Compound & Space group & Case & measured & Theory & Result \\
\hline
rutile GeO$_2$ & P4$_2$/mnm & ε$_{biax}$ = +2% in the (110) plane & unstrained GeO2 (rutile, P42/mnm): band gap = 4.68 eV & DFT (PBEsol) & theoretical minimum direct band gap 1.079 eV \\
InLuScZn & I4/mmm & ε$_{biax}$ = +1.5% in the (110) plane & - & DFT (PBEsol) & D(E) averaged from about 0.2 eV below to about 0.2 eV above E$_F$ 0.735 states/eV per atom; energy relative to the unstrained structure 2.468 meV/atom; mean in-plane normal stress in the tension-positive convention 1.257 GPa \\
Ga$_2$SeSi & I$\bar{4}$2d & (100) biaxial strain, ε$_∥$ = +1%, ε$_⊥$ = 0 & - & DFT-LDA & energy relative to the unstrained structure 1.935 meV/atom; mean in-plane normal stress in the tension-positive convention 1.452 GPa \\
Ba$_4$Bi$_4$CdMg & Cm & - & - & AM05 & theoretical electronic band gap 0.18 eV \\